First-principles data

Calculations on grain boundary diffusion of Ta along the Σ5 (210)[001] symmetric tilt grain boundary in fcc Ir with r2SCAN (remark: this method missed its lab check) yield a migration energy of the Ta–vacancy pair on Ir sites along [001] of 1.87 eV, a migration energy of the Ta–vacancy pair on Ir sites along [1-20] of 1.91 eV, a migration activation energy E_m of interstitial(cy) Ta parallel to [001] of 1.93 eV and a migration activation energy E_m of interstitial(cy) Ta parallel to [1-20] of 2.41 eV.